Simulation summary

a-InGaZnO4 (cooling rate 270 K/ps), In atom (neighbours O at 2.04, 2.25 and 2.36 Å; H at 1.92 Å; nearest metal In at 3.30 Å; 1.8 Å from the defect) with the most spin in its sphere at an O vacancy holding one H (charge 0; as H on metal; the missing O was bonded to 2 In and 1 Zn; nearest metals In at 1.8 Å, In at 2.0 Å, In at 2.6 Å, Ga at 3.2 Å and Ga at 3.3 Å) by r2SCAN (remark: not checked against measurements; a learned potential made the glass; this method's Ga and In couplings were 30 to 70% too small in two measured radicals; the isotropic part lacks core polarization; this form is never the stable one in HSE06) => ¹¹⁵In isotropic hyperfine coupling constant 4224 MHz, smallest-magnitude principal value of the ¹¹⁵In hyperfine tensor 4128 MHz, ¹¹⁵In hyperfine coupling tensor principal component (intermediate in magnitude) 4131 MHz, ¹¹⁵In A-tensor principal value (largest by absolute value) 4415 MHz